Calculated properties

| Crystal | Space group | System | Method | Remark | Result |
|---|---|---|---|---|---|
| Ni4SiTi3 | Pm | - | DFT-PBEsol | doubtful | electronic density of states near the Fermi level (within about 0.2 eV) 0.523 states/eV per atom |
| InGaPAs | P3m1 | +2.25% [0001] uniaxial strain | PET-OMAD-S (machine-learned potential) | - | elastic strain energy 4.810 meV atom⁻¹; uniaxial normal stress (compression negative) 2.785 GPa |
| Sr2RuNbO6 | I4/m | (001) in-plane biaxial strain of -1.5% | DFT-PBE | - | electronic density of states near the Fermi level (within about 0.2 eV) 0.340 states/eV per atom; spin polarisation in the vicinity of the Fermi level -68.15 %; highest spin moment of any atom 0.644 Bohr magnetons |
| Cd2Zn6S7Se | Cm | (010) in-plane biaxial strain of -0.75% | DFT-PBEsol | - | effective mass of electrons 0.15 m₀ |